When an O atom (neighbours Ga at 1.84 Å (which has 4 O), Ga at 1.85 Å (5 O), In at 2.24 Å (5 O)) in amorphous ternary oxide containing indium and gallium in a mole ratio of 1 to 5 (defect-free, quenched sample 3, 1 eV broadening, energy scale calibrated to ZnO's measured peak) is calculated with LAK with a full core hole on r2SCAN geometries (remark: such values missed their lab check; a learned potential made the glass), the E_peak (O K-edge XAS, peak 5 of 5) is 544.6 eV.

When an O atom (neighbours Ga at 1.87 Å (which has 4 O), Ga at 1.88 Å (4 O), Zn at 1.93 Å (4 O); 2.53 Å from the defect) at an O vacancy (charge 0; the missing O was bonded to 2 Ga and 1 Zn; nearest metals Ga at 1.6 Å, Ga at 1.6 Å, Zn at 2.3 Å, Ga at 2.9 Å and Ga at 3.2 Å) in amorphous ternary oxide containing gallium and zinc in a mole ratio of 5 to 1 (1 eV broadening, energy scale calibrated to ZnO's measured peak) is calculated with r2SCAN with half a core hole (remark: such values missed their lab check; a learned potential made the glass), the E_peak (O K-edge XAS, peak 5 of 5) is 545.0 eV.

When an O atom (neighbours Ga at 1.87 Å (which has 4 O), In at 2.20 Å (6 O), Zn at 2.22 Å (5 O), In at 2.24 Å (6 O)) in non-crystalline In–Ga–Zn oxide with [In]:[Ga]:[Zn] = 2:3:1 (defect-free, quenched sample 7, 1 eV broadening, energy scale calibrated to ZnO's measured peak) is calculated with r2SCAN with a full core hole (remark: such values missed their lab check; a learned potential made the glass), the E_peak (O K-edge XAS, peak 5 of 5) is 545.4 eV.

We ran r2SCAN with half a core hole on an O atom (neighbours Ga at 1.80 Å (which has 4 O), In at 2.07 Å (6 O), In at 2.10 Å (6 O)) in non-crystalline In–Ga–Zn oxide with [In]:[Ga]:[Zn] = 10:1:1 (defect-free, quenched sample 6, 1 eV broadening, energy scale calibrated to ZnO's measured peak) (remark: such values missed their lab check; a learned potential made the glass) and found that its E_peak (O K-edge XAS, peak 5 of 5) is 544.8 eV.